La2Ag4In5 [#71] | DFT (r2SCAN) | C44: 28.8 GPa | C55: 34.8 GPa | C66: 10.8 GPa
AgGe2BO6 [#15] | DFT (r2SCAN) | C46: 12.1 GPa
Ti3Al3C5 [P63/mmc] | DFT (r2SCAN) | C11: 447 GPa | C12: 147 GPa | C13: 92.6 GPa | C33: 375 GPa | C44: 176 GPa
Sc4Rh3Ir [#139] | DFT (r2SCAN) | C11: 246 GPa | C12: 116 GPa | C13: 112 GPa | C33: 249 GPa | C44: 63.9 GPa | C66: 62.8 GPa
La3N2 [#166] | r²SCAN+rVV10 (remark: elastically unstable) | C11: 115 GPa | C12: 48.2 GPa | C13: 21.4 GPa | C33: 99.7 GPa | C44: -0.3 GPa | C14: 5.1 GPa
V4Pt5Zn [P4/mmm] | DFT (r2SCAN) | C11: 439 GPa | C12: 41.9 GPa | C13: 147 GPa | C33: 362 GPa | C44: 134 GPa | C66: 63.0 GPa
CaTi2O4 [I41/a] | r²SCAN+U | C11: 230 GPa | C12: 77.4 GPa | C13: 133 GPa | C33: 178 GPa | C44: 60.6 GPa | C66: 9.9 GPa
MnRuAl12 [#38] | DFT (r2SCAN) | C44: 79.6 GPa | C55: 69.7 GPa
Sr2PtO4 [#55] | DFT (r2SCAN) | C11: 164 GPa | C12: 97.5 GPa | C13: 48.1 GPa | C22: 158 GPa | C23: 71.7 GPa | C33: 255 GPa
C8H4CuN4NiS4 [P42/mmc] | r²SCAN+rVV10 | C11: 68.8 GPa | C12: 19.8 GPa | C13: 9.5 GPa | C33: 30.6 GPa | C44: 2.5 GPa | C66: 0.3 GPa
V4O5F7 [P1] | r²SCAN+U | C44: 69.2 GPa | C55: 73.7 GPa | C66: 42.7 GPa | C14: -33.0 GPa | C15: 3.6 GPa | C16: -0.4 GPa
Ca2Al5 [#12] | DFT (r2SCAN) | C44: 43.2 GPa | C55: 40.4 GPa | C66: 47.8 GPa | C15: -0.1 GPa | C25: 0.7 GPa | C35: -12.5 GPa
ScTaO4 (scandium tantalate) [#15] | DFT (r2SCAN) | C11: 349 GPa | C12: 98.3 GPa | C13: 201 GPa | C22: 226 GPa | C23: 82.8 GPa | C33: 306 GPa
Ni5Rh4Ir [#12] | DFT (r2SCAN) | C44: 147 GPa | C55: 85.7 GPa | C66: 149 GPa | C15: 21.2 GPa | C25: 0.8 GPa | C35: -30.7 GPa
cubic perovskite TlMnCl3 [Pm-3m] | r²SCAN+U+rVV10 | C11: 74.3 GPa | C12: 25.0 GPa | C44: 18.0 GPa
B2 LuHg | DFT (r2SCAN) | C11: 109 GPa | C12: 67.8 GPa | C44: 46.9 GPa